crystal, space group, system, theory, remark, result
"hydroxylated α-cristobalite SiO2(101) (single silanols, 4.9 OH/nm²)", -, "reaction O-B(OEt)2* + H2O → O-B(OH)(OEt)* + EtOH (co-reactant's ligand exchange; following O-H* + B(OEt)3 → O-B(OEt)2* + EtOH; the grafted B is bonded to one O of the surface), in-plane supercell area of 1.63 nm²", r²SCAN+rVV10, -, "highest occupied level of the slab (after the step, with any gaseous product gone, relative to vacuum) -7.60 eV; lowest unoccupied level of the slab (after the step, with any gaseous product gone, relative to vacuum) -1.29 eV; change in the cell's outward dipole (after the step, with any gaseous product gone, from the surface before the step) 0.03 e Å"
amorphous In-Ga oxide (In:Ga = 1:2), -, "O atom (bonded to 1 In and 2 Ga; 3.47 Å from the defect) at interstitial H (charge -1; as H on metal; nearest metals Ga at 1.7 Å, In at 1.9 Å, Ga at 3.1 Å, Ga at 3.2 Å and In at 3.2 Å)", r²SCAN, such values missed their lab check; a learned potential made the glass; usually not the lowest form at this charge; includes a lasting rearrangement of the glass, quadrupole coupling C_Q of ¹⁷O 3.57 MHz; field-gradient asymmetry η 0.28
NO adsorption complex on an isolated two-dimensional WSe2 single layer, -, associative (non-dissociative) adsorption at 0.66 nm⁻², r²SCAN+rVV10, -, shortest nonbonded distance from adsorbate N to surface Se 3.20 Å; largest change in N-O bond length on adsorption 0.002 Å
vitreous Si2N2O, -, "reaction Si-O + CH3OH → Si-OCH3 + H-O of one molecule with one Si-O bond, at one 1.63 Å bond picked for a low transition state, with the attacked Si bonded to 3 O and 1 N, and the leaving O to 2 Si at an angle of 122° to the bond, before the molecule comes", r²SCAN+rVV10, a learned potential made the glass, Bader charge of the attacked Si 3.19 e; Bader charge of the leaving O -1.63 e
alpha-Al2O3, -, "F-for-O substitution complexed with a La-for-Al substitution, charge 0, spin 1/2, about C1 symmetry, nucleus: Al with 5 O at 1.78 to 2.07 Å, 2.79 Å from the atom with the most spin", PBEsol on HSE06 geometries, "this charge is never the stable one; the sign means little, as η is near 1", quadrupole coupling eQVzz/h of ²⁷Al -4.48 MHz
a single In adatom on bare GaAs(110), -, unreacted with the surface, HSE06+D3(BJ)//r²SCAN+rVV10, the same calculation in r2SCAN+rVV10 missed its lab check, binding energy against the free atom (positive if bound) 2.13 eV
monoclinic HfO2, P2_1/c, "Nb-for-Hf substitution complexed with F in an interstitial position, charge -2, spin 1, about C1 symmetry, nucleus: O with 3 Hf at 2.14 to 2.25 Å and 1 Nb at 2.19 Å, 2.19 Å from the atom with the most spin", r²SCAN on HSE06 geometries, -, quadrupole coupling eQVzz/h of ¹⁷O 1.04 MHz; net spin on the atom (in its Voronoi cell) 0.065 electrons
reaction [Ce(HO2)2(H2O)5]²⁺ ⇌ [Ce(HO2)(O2)(H2O)5]⁺ + H⁺ in aqueous solution, -, "ligand, in any protonation state: peroxide", PBE0-D3(BJ)/SMD//B3LYP-D4 with 12 explicit outer waters, the same calculation in ωB97M-V/SMD missed its lab check; the method's mean absolute error on like measurements is 2.2 log units, pKa at 25 °C -0.3
vacuum-separated Hf0.5Zr0.5O2 (101) slab containing 6 cation planes and constructed from the tetragonal structure (space group P42/nmc), -, "3.6 × 3.6 × 5.2 Å indexing cell, Hf and Zr planes alternating, bare, 2 Hf replaced by Dy with 1 O vacancy per 45 Å², dopants in the central layers", one-shot HSE06 on r²SCAN+rVV10 orbitals and geometries, not checked against measurements; the doped film is only metastable; includes a rearrangement of a face, solution energy (taking up bixbyite Dy2O3 and giving off monoclinic HfO2) -0.247 eV per Dy
"O-deficient, N-doped tetragonal Hf0.5Zr0.5O2 (P42/nmc) with 3.12% N on anion sites and 1.56% compensating vacancies on O sites", -, "epitaxial constraint: polar phase (111), biaxial strain -2%, orientation of lowest energy for this phase, 1 SQS, Hf16Zr16O61N2", r²SCAN+rVV10, not checked against measurements, calculated band gap (counting any defect levels) 4.17 eV
InAlP2 (P-4m2) with 6.25% of the P sites occupied by Se (1.4×10²¹ cm⁻³), -, "long-range-ordered alloy, regularly spaced neutral dopants, constrained to the pristine r2SCAN cell, no SO coupling", TASK on r²SCAN geometries, not checked against measurements; the sampled k-points may miss some valleys, Fermi level above the conduction band edge 0.292 eV
"near-interface Si dangling bond backed by three Si, HfSiO4 on Si(001)", -, "0.6 Å into the Si from interface 1, the upper (001) face of Si against HfSiO4, total charge +1, reaction: Si-H + H on an anion → bare Si + H2", HISS, one path at one site in one model; the H2 is bound to the site; the reactants have a lower arrangement; the same calculation in HSE06 missed its lab check, forward barrier 0.75 eV; reaction energy (final less initial state) 0.53 eV
amorphous indium gallium zinc oxide with an atomic ratio of In:Ga:Zn = 3:2:1, -, "O atom (bonded to 3 In and 1 Ga; 3.17 Å from the defect) at an O vacancy (charge +2; the missing O was bonded to 1 In, 1 Ga and 2 Zn; nearest metals In at 2.2 Å, Zn at 2.3 Å, Ga at 2.5 Å, Zn at 2.6 Å and In at 3.6 Å)", r²SCAN, "not checked against measurements; a learned potential made the glass; includes a lasting rearrangement of the glass; without the cell's charged background, about 0.2 eV higher per unit of positive charge; with the core hole its sign may differ", initial-state O 1s binding-energy shift (relative to its element's mean in the defect-free film) 0.62 eV; initial-state O 1s binding-energy shift (relative to the same atom without the defect) 0.11 eV
amorphous indium-zinc oxide (1:3 In:Zn), -, "O atom (bonded to 1 In and 3 Zn at 2.01 to 2.07 Å), quenched, defect-free, sample ID 6", HSE06 on r²SCAN geometries, such values missed their lab check; a learned potential made the glass, quadrupole coupling C_Q of ¹⁷O 3.40 MHz
β-Si3N4(0001) with 6.0 OH and 6.0 NH per nm², -, "band of the symmetric C-H stretch of CH3 bonded to Si (3 modes per cell) at the reacting site after the step O-H* + SiMe3(NMe2) → O-SiMe3* + HNMe2, 1.5 nm² cell", GGA-PBEsol, "not checked against measurements; the product may have lower forms; rough, from few k-points", "infrared intensity (per cell, summed over both in-plane directions) 4.9 km/mol"
cubic RuSi, Pm-3m, "under uniaxial compression along [110], all other stress components relaxed", r²SCAN, "run without spin, though a magnetic state lies lower at the highest stress; past the first instability in r2SCAN", "shortest Ru-Ru distance (among the unstrained crystal's neighbours, at the highest stress) 2.83 Å; longest Ru-Ru distance (among the unstrained crystal's neighbours, at the highest stress) 3.10 Å; shortest Si-Si distance (among the unstrained crystal's neighbours, at the highest stress) 2.83 Å; longest Si-Si distance (among the unstrained crystal's neighbours, at the highest stress) 3.10 Å; shortest Ru-Si distance (among the unstrained crystal's neighbours, at the highest stress) 2.37 Å; longest Ru-Si distance (among the unstrained crystal's neighbours, at the highest stress) 2.68 Å"
amorphous gallium-zinc oxide (1:5 Ga:Zn), -, "Zn atom (bonded to 4 O; 2.65 Å from the defect) at an O vacancy (charge +2; the missing O was bonded to 5 Zn; nearest metals Zn at 2.3 Å, Zn at 2.3 Å, Zn at 2.4 Å, Zn at 2.6 Å and Zn at 2.7 Å)", LAK on r²SCAN geometries, such values missed their lab check; a learned potential made the glass; includes a lasting rearrangement of the glass, quadrupole coupling C_Q of ⁶⁷Zn 26.7 MHz
Pd2Si, P-62m, "Zr migration by the vacancy mechanism, on Pd's site, paired with a vacancy of Pd, rich limits set by the pure elements or spontaneous vacancies, ignoring other compounds", optB86b-vdW on r²SCAN geometries, "the same calculation in r2SCAN missed its lab check; the whole cell distorts, so it may depend on the cell's size; diffusion in real samples may be far faster", activation energy of diffusion with equilibrium vacancies (Pd-rich) 2.97 eV; activation energy of diffusion with equilibrium vacancies (Si-rich) 1.96 eV
tetragonal AlTiN2, I4_1/amd, "B trapped at a vacancy of N, B coordinated by 3 Ti and 3 Al", PBEsol on rescaled r²SCAN geometries, not checked against measurements, "binding energy of interstitial B to the vacancy (positive if they attract, without zero-point energy) 5.07 eV; binding energy of interstitial B to the vacancy (positive if they attract, with zero-point energy from r2SCAN) 5.08 eV"
one O guest atom on free-standing monolayer h-BN with a double vacancy (two neighbouring atoms removed), -, where the atom lands, HSE06-D3(BJ) on r²SCAN+rVV10 geometries, -, size of the largest atomic moment that opposes the main one (in its PAW sphere) 0.63 μB; size of the largest atomic moment (in its PAW sphere) 0.63 μB; calculated gap between the filled and empty levels at Γ (in a periodic sheet of 70 atoms) 2.86 eV
bixbyite In2O3, Ia-3, "Ir-for-In substitution, charge +2, spin 1, on the In site with 6 O at a mean 2.18 Å, about Ci symmetry, nucleus: Ir with 6 O at 1.90 to 2.02 Å, part of the defect and with the most spin", DD-PBE0 on HSE06 geometries, -, net spin on the atom (in its Voronoi cell) 1.251 electrons
"GeH4 adsorbed on Si(100)-(2×1), with one NH2 and one H on each dimer, and every NH2 on the same side of the row", -, "coverage 0.85 per nm², intact", HSE06-D3//r²SCAN+rVV10, not checked against measurements, adsorption energy (negative if bound) -0.28 eV
"CoSi2(111) (bare, Si-Co-Si termination)", -, "O atom (in Cl2MoO; bonded to Mo, and to Si and Co of the surface) of reacted MoOCl4 (split into Cl2MoO (on Co and Si), Cl (on Si) and Cl (on Co and Si)), adsorbate coverage of 0.91 per nm²", r²SCAN ΔSCF on r²SCAN+rVV10 geometries, "its lab check passed, but had no case like this; other products may be lower", "core-level O 1s binding energy (from the Fermi level, calibrated to one measured line) 530.50 eV"
Co at the Σ7 (321)[-111] symmetric tilt grain boundary in fcc Ir, -, "substituting for Ir, 3.62 solute atoms per nm²", r²SCAN + Landauer transport, this method missed its lab check on pure metals' clean boundaries; what a magnetic solute adds depends strongly on the functional; may not be converged, specific resistance of one spin channel alone (spin up) 1.80 fΩ m²; specific resistance of one spin channel alone (spin down) 1.72 fΩ m²